According to HSE06, B$_{2}$Co$_{3}$Nb (space group P6/mmm, no. 191) has an energy of formation of -0.13 eV per atom.

At the HSE06 level, C$_{3}$Hf$_{4}$In (space group P6$_{3}$/mmc, no. 194) shows a calculated band gap of 0.00 eV.